First-principles data

At the HSE level, a (0001) slab of Cu1 Pt2 (thickness ≈ 13 Å, Ni substituted for the outermost Pt) shows a net moment of 0.26 μB per atom.
According to r2SCAN+rVV10, the orthorhombic C3 Cr1 Ta1 Zr1 (010) surface [Imm2] (4.5 Å thick film) has a net moment of 0.47 μB per atom.